First-principles data

MgO, scandium–nitrogen complex (Sc_Mg–N_O), in its lowest form at each charge by r²SCAN (remark: the pair may not be bound; the supercell may bias an open shell's anisotropy; not checked against measurements) → principal value of the isotropic elastic dipole tensor, P, for q = +2 and EF = E_VBM (positive = expansive) 10.9 eV
reaction Si₂H₆* → 2 SiH₃* on Si-terminated NbSi₂(101̄2) precovered with 5.2 I per nm², 1.53 nm² cell by r2SCAN+rVV10//rev-vdW-DF2 (remark: not checked against measurements; the surface itself rearranges; an adsorbed state may be short-lived; the layer rearranges into a higher form than its reference, and a lower one may exist) → reaction energy with each species adsorbed separately -1.03 eV
W(100) slab with a single Rh-for-W substitution at 1.5 Å depth by rev-vdW-DF2 → signed vertical distance of Rh above the clean slab's top atoms -1.07 Å, Rh offset from the lattice site 0.41 Å, shortest d(Rh–W) 2.76 Å, atoms-in-molecules (AIM) charge of rhodium -0.70 e, largest host-lattice atomic displacement u_max 0.55 Å
an O vacancy near the interface of amorphous SiO2 on β-Ga2O3(-201), 0.9 Å into the β-Ga2O3 from interface 2, total charge +1, reaction: H in the O vacancy → the vacancy + H on a nearby anion by r2SCAN + transition-state theory with a kT/h prefactor (remark: one path at one site in one model; not checked against measurements) → common logarithm of the forward rate coefficient in s⁻¹, with zero-point correction, at 125 °C -5.4, common logarithm of the forward rate coefficient in s⁻¹, with zero-point correction, at 400 °C 2.3
β-Ga₂O₃(010) with no adsorbed species, band of the rock of CH3 bonded to Si (the highest in wavenumber of 3 such; 3 modes per cell) at the reacting site after the step SiMe3(NMe2) → SiMe3* + NMe2*, 1.4 nm² cell by PBEsol (remark: not checked against measurements; the product may have lower forms; rough, from few k-points) → IR intensity per cell summed over both in-plane directions 470 km/mol
gaseous SiF2(OSiMe3), name: difluoro(trimethylsiloxo)silicon by binary-encounter-Bethe (BEB) theory on G0W0 levels//ωB97X-D3(BJ) (remark: not checked against measurements) → Maxwellian-averaged ionization rate coefficient at an electron temperature of 2 eV 2.5e-16 m³/s, Maxwellian-averaged ionization rate coefficient at an electron temperature of 3 eV 2.4e-15 m³/s, Maxwellian-averaged ionization rate coefficient at an electron temperature of 5 eV 1.9e-14 m³/s, Maxwellian-averaged ionization rate coefficient at an electron temperature of 10 eV 1.1e-13 m³/s
Ge(100)-(2×1) with two H atoms per dimer, one at each end, C atom (in C5H5Mg; bonded to H, 2 C and Mg; one of 5 alike) of the adsorbed product of the step Ge-H* + MgCp2 → Ge-Mg(C5H5)* + CpH, coverage 0.78 per nm² by r2SCAN+rVV10 (remark: the product may have lower forms) → internuclear distance of the carbon-hydrogen bond 1.08 Å, bond distance R(C–C) 1.42 Å, internuclear distance of the carbon-magnesium bond 2.30 Å, vertical distance above the highest heavy atom of the adsorbate-free surface 4.0 Å
reaction CoCp(CO)2* → CoCp(CO)* + CO* on Si-terminated CoSi2(111) precovered with 2.7 N(CH3)2 per nm², 1.49 nm² cell by harmonic transition-state theory on r2SCAN+rVV10//rev-vdW-DF2 (remark: the same calculation in rev-vdW-DF2 missed its lab check on clean surfaces' barriers; may be too fast, as any rise to the separated fragments isn't counted) → log10(k1/s⁻¹), forward step, T = 200 °C 9.7, log10(k1/s⁻¹), forward step, T = 300 °C 10.3, log10(k1/s⁻¹), forward step, T = 400 °C 10.7, log10 of the unblocked reaction probability per gas-surface encounter at 300 °C (no blocking by the layer) 0.0
gaseous SrI2, name: strontium diiodide by G0W0@ωB97X-D3(BJ)//ωB97X-D3(BJ) → ionisation energy of occupied level 1, counted from the highest, degenerate levels grouped 9.4 eV
amorphous In-Ga-Zn oxide (In:Ga:Zn = 1:3:6), Zn atom (with a share of the trapped electrons; neighbours O at 2.02, 2.03 and 2.05 Å; nearest metal Zn at 2.43 Å; 2.4 Å from the defect) at an O vacancy (charge 0; the missing O was bonded to 1 Ga and 3 Zn; nearest metals Zn at 1.5 Å, Ga at 2.2 Å, Zn at 2.4 Å, Zn at 2.6 Å and Ga at 3.1 Å) by r2SCAN ΔSCF (remark: not checked against measurements; a learned potential made the glass; it may ionize in a larger cell) → Zn 2p core-level shift (CLS) from the mean Zn binding energy in the pristine film -0.28 eV
amorphous In-Zn oxide (In:Zn = 1:5), O atom (bonded to 4 Zn; 3.51 Å from the defect) at an O vacancy holding one H (charge +1; as H on metal; the missing O was bonded to 1 In and 3 Zn; nearest metals In at 2.0 Å, Zn at 2.1 Å, Zn at 2.3 Å, Zn at 3.1 Å and Zn at 3.2 Å) by r²SCAN (remark: such values missed their lab check; a learned potential made the glass) → oxygen-17 quadrupolar coupling C_Q -2.96 MHz, electric field gradient asymmetry parameter 0.64
6-atom W cluster on the bare m-ZrO₂(1̄11) surface, unreacted with the surface by HSE06+D3(BJ)//r2SCAN+rVV10 (remark: the same calculation in r2SCAN+rVV10 missed its lab check; rests on an intact structure that is metastable against reacting with the surface) → energy of the non-flat (heaped or upright) geometry referenced to the flat-lying geometry -1.01 eV